First-principles data

Ga$_2$Al$_2$N$_3$P (Pmm2) by HSE → theoretical direct gap E$_g$,dir 0.590 eV
alpha-quartz GeO2 (P3121), +1.6% uniaxial strain along [1-100] by HSE → theoretical direct gap E$_g$,dir 5.507 eV; vs observed: unstrained GeO2 (hexagonal, quartz type, P3121): band gap = 6.6 eV
wurtzite AlN (P63mc), -2.4% biaxial strain in the (11-20) plane, other dimensions held by DFT-LDA → theoretical direct gap E$_g$,dir 4.848 eV; vs observed: unstrained AlN (wurtzite, P63mc): band gap = 6.2 eV (300 K, direct)
TeO$_3$ (P6$_3$22) by HSE → theoretical direct gap E$_g$,dir 2.074 eV